Q: What does DFT-r2SCAN give for the neutral V_{O} defect (next to 1 Ru) in Y6RuO12 [R-3, rhombohedral] (38-atom cell)?
A: The mean outward shift of the defect site's first shell of neighbours is 0.205 Å and the largest shift of a host atom is 0.235 Å.